First-principles data

Be (beryllium) (P6_3/mmc, hexagonal)
functional: PBEsol
crystal density: 1.905 g/cm3
mean nearest-neighbor separation: 2.208 angstrom
a-axis length: 2.255 angstrom
c lattice constant: 3.567 angstrom
⟨dNN⟩ (Be site, 12-fold coordination): 2.232 angstrom
expt.: density 1.85 g/cm³ (α), a = 2.27, c = 3.59 Å (hexagonal)

AgNO3 (silver nitrate) (R-3c, rhombohedral)
functional: LDA
crystal density: 4.770 g/cm3
mean nearest-neighbor separation: 1.472 angstrom
a-axis length: 5.019 angstrom
c lattice constant: 16.26 angstrom
⟨dNN⟩ (Ag site, 6-fold coordination): 2.349 angstrom
expt.: a = 5.168, c = 16.903 Å (calcite type, 423 K); AgNO3 (orthorhombic, Pbca): density 4.35 g/cm³